Calculated properties

With optB88-vdW//rev-vdW-DF2, we obtain for the reaction HfH(NH2)(Cp)* → HfH(Cp)* + NH2* on Hf/N-terminated HfN(100) (remark: this method puts whole depositions too far uphill) a reaction energy relative to isolated adsorbed species, without coadsorbate interactions of 0.91 eV.
With optB88-vdW//rev-vdW-DF2, we obtain for the surface step MoCl4* + H* → MoCl3* + HCl* on the Mo/Si-terminated (110) surface of tetragonal MoSi2 (remark: this method puts whole depositions too far uphill) a reaction energy relative to isolated adsorbed species, without coadsorbate interactions of 1.57 eV.
Calculations on the reaction OH* → H* + O* on Al/Cu-terminated θ-CuAl2(101) with RPBE//rev-vdW-DF2 (remark: not checked against measurements) yield a reaction energy relative to isolated adsorbed species, without coadsorbate interactions of -0.35 eV.
Calculations on the reaction B-O + H2 → B-H + H-O of one molecule with one B-O bond in borosilicate glass with four B to 15 Si (modelled as Si30B8O72) (at one 1.37 Å bond picked for a low transition state, with the attacked B bonded to 3 O, and the leaving O to 1 B and 1 Si at an angle of 125° to the bond) with rev-vdW-DF2 on r²SCAN+rVV10 geometries (remark: the same calculation in r2SCAN+rVV10 missed its lab check on reaction energies; the glass is a bond-switching model; the attacked bond doesn't fully break) yield an overall reaction energy from the free gas molecule and guest-free glass to the product (negative if downhill) of 0.88 eV.
With r²SCAN+rVV10//rev-vdW-DF2, we obtain for the reaction AlH3* + CuCl* → AlH3Cl* + Cu* on Al/Cu-terminated η2-CuAl(001) (axes b < c < a) (remark: this method puts whole depositions too far uphill) a reaction energy relative to isolated adsorbed species, without coadsorbate interactions of 0.15 eV.
With RPBE//rev-vdW-DF2, we obtain for CH3OH* → CH3* + OH* on C2H5/Ru(10-15) (C2H5 precoverage = 5.9 nm⁻²) (surface cell area 1.35 nm²) (remark: not checked against measurements; the layer rearranges into a higher form than its reference, and a lower one may exist; the layer rearranges into a lower form than its reference; the layer has a lower arrangement that the search missed; the search may have missed a lower arrangement of the layer) a reaction energy relative to isolated adsorbed species, without coadsorbate interactions of 0.02 eV.
Calculations on dissociation of adsorbed C2H5 into C2H4* and H* on Al-terminated Ni2Al3(10-11) with rev-vdW-DF2 (remark: not checked against measurements) yield a reaction energy relative to isolated adsorbed species, without coadsorbate interactions of -0.20 eV.
With optB88-vdW//rev-vdW-DF2, we obtain for the step in which adsorbed Rh(CH2CHCH2)3 and adsorbed O react to give adsorbed Rh(CH2CHCH2)2 and adsorbed CH2CH(CH2)O on Rh(100) (remark: this method puts whole depositions too far uphill; a bond is so stretched that an adsorbate may be little more than its pieces) a reaction energy relative to isolated adsorbed species, without coadsorbate interactions of -0.09 eV.
With optB88-vdW//rev-vdW-DF2, we obtain for the fragmentation Ta(CH3O)(NH2)(a) → Ta(CH3O)(a) + NH2(a) on (10-11)-oriented ε-TaN with nitrogen termination (remark: this method puts whole depositions too far uphill) a reaction energy relative to isolated adsorbed species, without coadsorbate interactions of -0.15 eV.
With rev-vdW-DF2//r²SCAN+rVV10, we obtain for the reaction NMe2* → MeN=CH2* + H* (ligand's decomposition on a metal; following HNMe2 → NMe2* + H) on adsorbate-free Pt(111) (1.07 nm² surface cell) (remark: not checked against measurements; its electronic state is in doubt) an energy change of the reaction of -0.51 eV.
With optB88-vdW//rev-vdW-DF2, we obtain for the reaction ScCp2Cl* → ScCpCl* + (Cp)* on Sc/Si-terminated ScSi(010) (axes c < a < b) (remark: this method puts whole depositions too far uphill) a reaction energy relative to isolated adsorbed species, without coadsorbate interactions of -0.04 eV.
Calculations on WCl* → W* + Cl* on Si-terminated tetragonal WSi2(112) with 4.8 preadsorbed I atoms per nm² (surface cell area 1.24 nm²) with RPBE//rev-vdW-DF2 (remark: this method puts whole depositions too far uphill; the surface itself rearranges; the layer rearranges into a higher form than its reference, and a lower one may exist) yield a reaction energy relative to isolated adsorbed species, without coadsorbate interactions of 0.22 eV.
Calculations on the reaction O-H* + O-Zr(NEt2)3* → (O)2Zr(NEt2)2* + HNEt2 (later ligand exchange; following O-H* + Zr(NEt2)4 → O-Zr(NEt2)3* + HNEt2; the grafted Zr is bonded to one O of the surface) on amorphous SiO2 with 4.1 OH per nm² (1.45 nm² cell) with r²SCAN+rVV10 (remark: not checked against measurements; may be largely strain; one patch of a glass that a learned potential made) yield a ΔE_rxn (to separated products) of -0.07 eV, a ΔE to the adsorbed products (before desorption) of -0.58 eV and a ΔE for desorption of the volatile product of 0.51 eV.
Calculations on the reaction Al(CH3CH(CH2)CH3)(CH3)* → Al(CH3CH(CH2)CH3)* + CH3* on Al-terminated D023-ZrAl3(110) with RPBE//rev-vdW-DF2 (remark: this method puts whole depositions too far uphill) yield a reaction energy relative to isolated adsorbed species, without coadsorbate interactions of -0.22 eV.
With HSE06-D3(BJ)//r²SCAN+rVV10, we obtain for the etch step (*N)2(*NH)SiBr + HCl(g) → (*N)2SiBrCl···*NH2 (HCl adding across the Si-N back bond (to *NH)) on β-Si3N4(0001) with 6.0 NH2 and 6.0 NH per nm² (1.50 nm² cell) (remark: not checked against measurements; other bonds change too) a relative energy of the product (separated reactants = 0) of -0.57 eV.
Calculations on the etch step (*Si)GeH2Cl + H(g) → *Si• + GeH3Cl(g) (H• breaking the last Ge-Si back bond, from the Ge side) on Si(111) with a monolayer of H (one on each outermost Si atom) (1.15 nm² surface cell) with HSE06-D3(BJ)//r²SCAN+rVV10 with a CCSD(T) cluster correction (remark: not checked against measurements) yield a reaction energy from separated reactants to separated products of -0.68 eV, a reaction energy from separated reactants to adsorbed products of -0.96 eV and an energy required to desorb the volatile reaction product of 0.28 eV.
Calculations on the reaction Hf-N + HCl → Hf-Cl + H-N of one molecule with one Hf-N bond in a-Hf2Si2O5N2 (at one 2.06 Å bond picked for a low product, with the attacked Hf bonded to 5 O and 1 N, and the leaving N to 1 Si and 2 Hf at angles of 100° and 120° to the bond) with r²SCAN+rVV10 (remark: this method missed its lab check on reaction energies; a learned potential made the glass; other bonds change too; the search is unsure in glasses with a metal; the molecule falls apart with no barrier; the attacked bond doesn't fully break; counted from a lower form of the glass) yield an overall reaction energy from the free gas molecule and guest-free glass to the product (negative if downhill) of -1.49 eV.
Calculations on the loss of one H atom from adsorbed CH3CH(CH3)C(CH3)CH3 to the Al/Ru-terminated RuAl(110) surface, leaving CH3C(CH3)C(CH3)CH3* and H* with optB88-vdW//rev-vdW-DF2 (remark: not checked against measurements) yield a reaction energy relative to isolated adsorbed species, without coadsorbate interactions of -0.61 eV.
Calculations on the reaction SiH3(g) + H* → SiH4(g) (abstraction by a radical) at a surface Sn atom next to Ge on H/Ge(001)-(2×1) (2.56 nm² surface cell) with r²SCAN+rVV10 (remark: not checked against measurements) yield a reaction energy from separated reactants to separated products of -1.16 eV, a reaction energy from separated reactants to adsorbed products, before desorption of -1.37 eV and an energy cost of desorbing the gaseous product from the surface of 0.22 eV.
With RPBE//rev-vdW-DF2, we obtain for the reaction SiH3CH3* → SiH2CH3* + H* on Si-terminated PtSi(011) (axes b < a < c) precovered with 3.8 CH3 per nm² (surface cell area 1.58 nm²) (remark: not checked against measurements) a reaction energy relative to isolated adsorbed species, without coadsorbate interactions of -1.12 eV.
With rev-vdW-DF2, we obtain for the reaction Al(Cp)* → Al* + (Cp)* on Al-terminated NiAl(100) (remark: this method puts whole depositions too far uphill; an adsorbate's ring lies on the surface, and has nearly left its metal) a reaction energy relative to isolated adsorbed species, without coadsorbate interactions of -0.95 eV.
Calculations on the surface reaction SiI3OCH(CH3)2* → CH3CH(CH3)O* + SiI3* on C54 TiSi2(131) (Si/Ti termination, a < b < c setting) with rev-vdW-DF2 (remark: not checked against measurements; an adsorbate has partly split) yield a reaction energy relative to isolated adsorbed species, without coadsorbate interactions of -0.95 eV.
Calculations on SiH3CH3(ads) → SiH2CH3(ads) + H(ads) on Mo3Si(110) (Si termination, F precoverage 17.7 nm⁻²) (surface cell area 1.35 nm²) with optB88-vdW//rev-vdW-DF2 (remark: not checked against measurements; the surface itself rearranges; the layer rearranges into a higher form than its reference, and a lower one may exist; an adsorbed state may be short-lived) yield a reaction energy relative to isolated adsorbed species, without coadsorbate interactions of 1.45 eV.
Calculations on the reaction Sn-O + HBr → Sn-Br + H-O of one molecule with one Sn-O bond in a-SnO2 (attack at the Sn of one SnO6 unit, 1.98 Å bond picked for low final-state energy, leaving O shared by 2 Sn with a bridging angle of 125°) with rev-vdW-DF2 on r²SCAN+rVV10 geometries (remark: the same calculation in r2SCAN+rVV10 missed its lab check on reaction energies; a learned potential made the glass; other bonds change too; the search is unsure in glasses with a metal; the molecule falls apart with no barrier; includes a lasting rearrangement of the glass) yield an overall reaction energy from the free gas molecule and guest-free glass to the product (negative if downhill) of 0.18 eV.
Calculations on the H-transfer step from adsorbed C2H2 to the Ir(100) surface, C2H2* → CHC* + H* with r²SCAN+rVV10//rev-vdW-DF2 (remark: not checked against measurements) yield a reaction energy relative to isolated adsorbed species, without coadsorbate interactions of 0.11 eV.
Calculations on scission of surface-bound CCN into surface-bound CN and a carbon adatom on the Ni/Si termination of NiSi(111) with rev-vdW-DF2 (remark: not checked against measurements; the surface itself rearranges) yield a reaction energy relative to isolated adsorbed species, without coadsorbate interactions of 0.60 eV.
With HSE06-D3(BJ)//r²SCAN+rVV10, we obtain for the reaction OH* + H* → H2O(g) (recombinative desorption) at an adatom and the nearest rest atom (N-H and Ga-OH) on otherwise H-covered GaN(0001)-2×2 with N adatoms (1.05 nm² cell) (remark: not checked against measurements; other bonds change too) an energy of reaction to the separated products of 3.57 eV, a ΔE(ads. products), pre-desorption reaction energy of 0.00 eV and an energy cost of desorbing the gaseous product from the surface of 3.56 eV.
Calculations on the reaction H2O* + O* → 2 OH* on Al/Co-terminated CoAl(110) precovered with 6.6 AlCl per nm² (surface cell area 0.91 nm²) with RPBE//rev-vdW-DF2 (remark: not checked against measurements; an adsorbed state may be short-lived) yield a reaction energy relative to isolated adsorbed species, without coadsorbate interactions of -0.16 eV.